Task: estimate the DFT-PBE result for SrSnZr2O6 (space group P4/mmm).
Answer: calculated smallest direct gap 2.941 eV